| Formula | Symmetry | System | Functional | Remark | Result |
|---|---|---|---|---|---|
| aqueous cleavage of the Si-Si bond of SiH(OSiH3)(SiH3)-SiH3 (a cluster model of silicon's native oxide) by water | - | associative route in pure H₂O, 3 explicit waters in addition to the reactants | ωB97M-V/SMD//B3LYP-D4 | this method missed its lab check | electronic energy of the reactant complex relative to the isolated reactants -21.5 kJ/mol; electronic energy of the first transition state (Si-O bond formation) relative to the separated reactants 36.9 kJ/mol; ΔE$_{el}$ (separated reactants → INT1 adduct) 30.5 kJ/mol; ΔE$_{elec}$ of the H-transfer transition state TS2 vs. separated reactants 38.3 kJ/mol; electronic energy of the second intermediate (adduct) relative to the isolated reactants 37.8 kJ/mol; electronic energy of the third transition state relative to the separated reactants (Si-Si breaks and 2 H transfers) 62.5 kJ/mol |
| bare Ru(0001) | - | reaction HfCl4 → HfCl3* + Cl* at a full inhibitor layer of N,N-dimethylaniline (bound by PhNMe2 → C8H10N* + ½ H2; 1.9 per nm²), less one molecule per cell,, 1.57 nm² cell | r2SCAN+rVV10 | not checked against measurements; from a constrained structure, not a true saddle | transition-state energy relative to the separated reactants -3.25 eV; activation barrier from the adsorbed state 0.06 eV; ΔE‡ shift of the TS level by the inhibitor (inhibited − uninhibited, best site on each) -0.43 eV |
| gaseous Sr(C5Me5)⁺ | - | singlet, cation of: (pentamethylcyclopentadienyl)strontium | ωB97X-D3(BJ) | - | Sr–C distance (center to ligand) 2.617 Å |
| amorphous Si3N4 with 4.3 NH2 and 4.3 NH per nm² | - | F atom (bonded to Si of the surface; F-surface Si 1.61 Å) of reacted XeF2 (split into Xe (with no bond to the surface) and 2 × F (on Si)), coverage 0.86 per nm² | HSE06 ΔSCF on r2SCAN+rVV10 geometries | not checked against measurements; one small patch, and a learned potential made the glass; the surface is metastable, as it has a lower form; other products may be lower | F 1s binding energy minus that of F bonded to Xe in gaseous XeF$_{2}$ -0.93 eV |
| parallel bilayer of SnS2 on GaS in AbbA AbC stacking | - | sites labeled bottom to top, uppercase for anions and lowercase for cations, strained to the same lattice parameter | HSE06-D3(BJ) on r2SCAN+rVV10 geometries | not checked against measurements | change in electrostatic potential from the bottom vacuum to the top vacuum -10.8 mV |
| C2/m β-Ga$_{2}$O$_{3}$ with 8.33% Si-for-Ga substitution (3.2×10²¹ dopants per cm³) | - | periodic neutral impurity centers, 4 O in the first coordination shell, pristine r2SCAN lattice vectors, non-SOC calculation | r2SCAN | not checked against measurements | impurity scattering potential for electrons (rms matrix element times cell volume) at q = 0.87 Å⁻¹ and 1.74 eV from the conduction band edge 6 eV Å³ |
| the reaction C2H6* → C2H5* + H* on Al-terminated RuAl(100) | - | - | optB88-vdW//rev-vdW-DF2 | the same calculation in rev-vdW-DF2 missed its lab check | forward activation barrier from the adsorbed reactant 1.48 eV; apparent activation energy relative to the gas-phase reactant 1.23 eV |
| gaseous [AgCl]2 | - | - | ωB97M-V//PBE0-D3(BJ) | - | spin multiplicity of the ground state 1 |
| zinc-blende gallium arsenide | F$\bar{4}$3m | substitutional N on the As site (N$_\text{As}$), charge 0, Td symmetry, local vibrational mode: the only one, 3-fold degenerate | RPBE at r2SCAN's lattice | - | ω$_{harm}$ (64-site cell, 1 k-point) 447 1/cm |
| amorphous In-Ga-Zn-O (In:Ga:Zn = 3:1:2) | - | Ga atom (bonded to 4 O at 1.85 to 1.90 Å), defect-free quenched configuration #1 | HSE06 on r2SCAN geometries | such values missed their lab check; a learned potential made the glass | ⁷¹Ga C_Q -17.0 MHz |
| titanium disilicide (TiSi$_{2}$) | Cmcm | F interstitial (F$_\text{i}$), another low-energy site, F with 1 Si and 2 Ti neighbors, 1.18 Å from the nearest ideal Si lattice position | r2SCAN | - | minimum F-Si distance 1.69 Å; minimum F-Ti distance 2.08 Å |
| α-Al2O3 | R-3c | Hf migration by the vacancy mechanism, path: the lowest for long-range travel within one plane, on Al's site, paired with a vacancy of Al, charge -2 | r2SCAN | a rival form or path lies close; not checked against measurements | diffusion barrier at -1.5% volume change under isotropic (hydrostatic) strain 2.652 eV; diffusion barrier at +1.5% volume change under isotropic (hydrostatic) strain 2.432 eV; migration barrier E$_{m}$ (ε$_{biaxial}$ = -2%, (001) plane) 3.034 eV; migration barrier E$_{m}$ (ε$_{biaxial}$ = +2%, (001) plane) 2.113 eV; lowest migration barrier over all orientations with uniaxial stress along [100] giving -1% strain 2.585 eV; lowest migration barrier over all orientations with uniaxial stress along [100] giving +1% strain 2.414 eV |
| wurtzite GaN | P63mc | Ge on Ga's site next to a vacancy of Ga, in its lowest form at each charge | HSE06 | not checked against measurements | defect relaxation volume for q = 0 1.6 Å3; formation energy sensitivity to equibiaxial tensile strain in the (001) plane for the defect with charge 0, ∂E$_{form}$/∂ε -57 meV/%; minimum ∂E$_{form}$/∂ε over orientations, uniaxial tension along [100] with lateral relaxation, charge state 0 -34 meV/%; maximum ∂E$_{form}$/∂ε over orientations, uniaxial tension along [100] with lateral relaxation, charge state 0 3 meV/% |
| diamond cubic Si | Fd-3m | vacancy of Si next to interstitial Li, charge +1, spin 1, about Cs symmetry, nucleus: Si with 4 Si at 2.36 to 2.38 Å, 6.86 Å from the atom with the most spin | PBEsol on HSE06 geometries | the isotropic part lacks core polarization | ²⁹Si Fermi contact term -8.25 MHz; ²⁹Si anisotropic HFCC A$_{aniso}$ (A∥ = A$_{iso}$ + 2A_aniso) -2.04 MHz |
| 3C-silicon carbide | - | substitutional Pb on the C site (Pb$_\text{C}$), defect conc. 1E20/cm³, charge 0 | r2SCAN + T-matrix and Boltzmann transport | this method missed its lab check | LTC at 300 K with the defect modelled solely by its mass difference ΔM 162 W/(m K); lattice thermal conductivity at 300 K with defect scattering from force-constant changes only 298 W/(m K) |
| scission of chemisorbed CH$_{3}$CHO into adsorbed CH$_{3}$CO and adsorbed H on CsCl-type RuSi(110) with Ru/Si termination | - | - | optB88-vdW//rev-vdW-DF2 | the same calculation in rev-vdW-DF2 missed its lab check | forward activation barrier from the adsorbed reactant 0.55 eV; apparent activation energy relative to the gas-phase reactant -0.30 eV |
| gas-phase reaction Al(OMe)3 + H2O → Al(OH)(OMe)2 + MeOH | - | - | CCSD(T)//PBE0-D3(BJ) | not checked against measurements; the saddle lies below the separated products; the reactants first form a complex; the barrier from the reactants' complex may be much higher | ΔH‡ (298 K), one step, relative to separated reactants -56.0 kJ/mol |
| a-HfO$_{2}$ with a surface OH coverage of 6.7 per nm² | - | reaction O-[C4H12NSi]* + Hf(NEtMe)4 → O-Hf(NEtMe)3* + [C4H12NSi]NEtMe (Hf(NEtMe)4 = tetrakis(ethylmethylamido)hafnium) at a full inhibitor layer of bis(dimethylamino)dimethylsilane (bound by SiMe2(NMe2)2 + H* → SiC4H12N* + C2H7N; 1.7 per nm²), less one molecule per cell,, surface cell area 1.19 nm², p = 10 Pa | transition-state theory on r2SCAN+rVV10 | not checked against measurements; crowded by its periodic images; from a constrained structure, not a true saddle; one patch of a glass that a learned potential made; with estimated vibrations | log10 of the net rate per site in s⁻¹ at 150 °C, ignoring competing reactions -6.1; log10 of the net rate per site in s⁻¹ at 250 °C, ignoring competing reactions -5.9; log10 of the net rate per site in s⁻¹ at 350 °C, ignoring competing reactions -6.1 |
| gaseous IrCp(CO)(CNMe) | - | name: carbonyl(cyclopentadienyl)(methyl isocyanide)iridium | ωB97M-V//ωB97X-D3(BJ) | the ion is at best metastable | C 2p character of the excess-electron orbital in the relaxed anion 58 %; Ir 5d character of the excess-electron orbital in the relaxed anion 18 %; N 2p character of the excess-electron orbital in the relaxed anion 9 %; C 2s character of the excess-electron orbital in the relaxed anion 7 %; RMS radius of the excess-electron orbital in the relaxed anion 2.2 Å |
| adsorbed CH$_{2}$NCH on Ir(111) | - | - | optB88-vdW//rev-vdW-DF2 | the same calculation in rev-vdW-DF2 missed its lab check | formation energy (gas-phase references: CH$_{4}$, NH$_{3}$, H$_{2}$) 2.08 eV |
| aqueous cleavage of the Si-Si bond of SiF-Si under the dimer of a nine-atom cage cut from Si(100) and capped with H (a cluster model of silicon) by water | - | in neat water with 3 additional explicit waters, direct route without adduct formation | LC-ωPBE-D3(BJ)/SMD//B3LYP-D4 | this method missed its lab check; a structure keeps a stray imaginary mode; the vibrations don't confirm a saddle | Gibbs energy of the first transition state relative to the separated reactants (Si-O forms, Si-Si breaks and 2 H transfers, 25 °C) 111.3 kJ/mol |
| oxygen vacancy in amorphous In–Zn–O (In:Zn = 1:5) | - | independent structural model 3 with 150 atoms | DD-PBE0 | a learned potential made the glass; not checked against measurements; corrected for the glass's own relaxation; a lower path may be missing | effective long-range hopping barrier with the deepest site as energy zero, charge +2 1.32 eV |
| monoclinic zirconium dioxide | - | Ti interstitial (Ti$_\text{i}$) | DD-RSH-CAM | a lower state may be missing; this method missed its lab check | q$_{max}$ (stable charge states) 4 e; lowest stable charge state -2 e |
| interstitial hydrogen in amorphous indium zinc oxide (In:Zn = 1:3) | - | q = +1, hydroxyl with O–Zn = 1.97 Å and O–In = 2.10 Å, next O at 1.59 Å from H | r2SCAN | a learned potential made the glass; this method's wavenumbers just missed their lab check | harmonic wavenumber of the O–H stretching mode 2823 1/cm; O–H bond length 1.011 Å; Bader charge of H 0.62 e |